{"formula": "ZnCd3O4", "sg": "P-43m", "case": "+2.25% uniaxial strain along [001]", "xc": "MACE-MPA-0 (machine-learned potential)", "ΔE vs. the undeformed cell [meV per atom]": 0.757, "longitudinal stress in uniaxial tension (+) or compression (−) [GPa]": 0.725}
{"formula": "cubic ErNi4Ag", "sg": "F-43m, no. 216", "case": "-0.5% biaxial strain parallel to (001)", "xc": "PET-OMat-S (machine-learned potential)", "ΔE vs. the undeformed cell [meV per atom]": 0.475, "mean in-plane stress σ∥ (positive = tensile) [GPa]": -1.111}
{"formula": "L12 TiPt3", "sg": "Pm-3m, no. 221", "case": "under biaxial strain of +1% in the (110) plane, other dimensions fixed", "xc": "PET-OMat-S (machine-learned potential)", "ΔE vs. the undeformed cell [meV per atom]": 4.955, "mean in-plane stress σ∥ (positive = tensile) [GPa]": 5.014}
{"formula": "wurtzite BeO", "case": "under biaxial strain of +3.6% in the (0001) plane, other dimensions fixed", "xc": "GGA-PBE", "ΔE vs. the undeformed cell [meV per atom]": 27.50, "mean in-plane stress σ∥ (positive = tensile) [GPa]": 16.49}